Calculated properties

According to BLYP, Si on the N site (Si_N) (next to 3 Al and 3 Y) in Y2ScAlN4 in R-3m, No. 166 (1 in 16) (remark: doubtful: it includes the strain energy of another functional's geometry) has a substitution energy of 3.7 eV.
At the PBE0@PBE level, C on the N site (C_N) (site 5 of 8) in Si3Ge3N8 in Pm, No. 6 (12.5% C) shows a calculated gap between filled and empty levels of 2.104 eV, a net spin moment of the cell of 0.997 μB and a largest spin moment on one atom of 0.225 μB.